| compound | symmetry | functional | result | observed |
|---|---|---|---|---|
| Ru₃Ge | #194 | DFT-r2SCAN | volume per atom 13.8 A^3/atom | - |
| Cu₂ZrP₂ | #139 | DFT-r2SCAN | calculated energy gap 0.00 eV | - |
| Cd₇Tl₂Te₁₀ | #5 | DFT-HSE06 | calculated lowest direct bandgap 0.97 eV | - |
| Pd4Pt9Hg4Bi10 | P-1 | r2SCAN+rVV10 | magnetization M 0.00 μ_B/atom | - |
| AgCaCl₃ | #161 | r2SCAN+rVV10 | magnetization M 0.00 μ_B/atom | - |
| In₂Zn₁₂Mg₁₂Te₁₃Se₁₃ | #146 | HSEsol | formation enthalpy -0.91 eV atom⁻¹ | - |
| iron monoxide (FeO) | #12 | DFT-r2SCAN | bulk modulus 166 GPa | FeO (wüstite, Fm-3m): bulk modulus 154 GPa (isothermal, high-pressure XRD) |
| AlGa₂Ta(112) slab | #139 | DFT-r2SCAN | surface energy σ 1.43 J/m^2 | - |
| clinopyroxene calcium magnesium disilicate | - | DFT-HSE06 | calculated energy gap 7.01 eV | - |
| alpha-Al₄SiC₄ | - | DFT-r2SCAN | density 3.03 g/cm^3; energy relative to competing phases 149 meV/atom; cohesive energy (E_coh) 5.59 eV atom⁻¹ | density 3.03 g/cm³ (hexagonal) |
| La₃Si₂O | #15 | DFT-r2SCAN | formation enthalpy -1.50 eV atom⁻¹ | - |
| iron mononitride (FeN) | #216 | DFT-r2SCAN | density 5.31 g/cm^3; energy relative to competing phases -114 meV/atom; cohesive energy (E_coh) 4.88 eV atom⁻¹ | - |
| WNiP8 | P-31c | DFT-r2SCAN | magnetization M 0.00 μ_B/atom | - |
| CoTaO4 | I41md | DFT-r2SCAN | density 8.22 g/cm^3; energy relative to competing phases 65 meV/atom; cohesive energy (E_coh) 6.30 eV atom⁻¹ | - |
| Sn₅Ca₂Te₈(001) slab | #123 | DFT-r2SCAN | electron work function 5.12 eV | - |
| InCdNi₈Mg₁₈Sb₈Te₁₂ | #6 | DFT-r2SCAN | density 5.56 g/cm^3; energy relative to competing phases 58 meV/atom; cohesive energy (E_coh) 3.15 eV atom⁻¹; D(EF) 0.22 per eV per atom | - |